| Crystal | System | Theory | Remark | Result |
|---|---|---|---|---|
| clean Si-Co-Si trilayer-terminated CoSi₂(111) | surface Co atom (bonded to H and 7 Si; 0.5 Å below the adsorbate-free surface's top heavy atom) beside adsorbed atomic H, at a coverage of 0.91/nm² | r2SCAN on r2SCAN+rVV10 geometries | - | Bader charge of Co (ground state) -0.91 e; Bader charge of Co (with the core hole, counting its charge) -0.66 e |
| pristine Co(0001) | surface Co atom (bonded to 9 Co, and to S of the adsorbate; 0.1 Å above the adsorbate-free surface's top heavy atom; one of 2 alike) beside intact adsorbed MeSH, at a coverage of 1.19/nm² | r2SCAN on r2SCAN+rVV10 geometries | at best metastable, as a reacted form is lower | Bader charge of Co (ground state) 0.04 e; Bader charge of Co (with the core hole, counting its charge) -0.05 e; local spin moment of Co (ground state) 1.65 μB; local spin moment of Co (with the core hole) 0.43 μB |